compound  space group  functional  remark  ΔE_mix vs. P1 V9Se8 and P1 V9Te8 [meV/atom]
V9Te2Se6  P1  DFT (r2SCAN)  doubtful: it includes the strain energy of another functional's geometry  24.51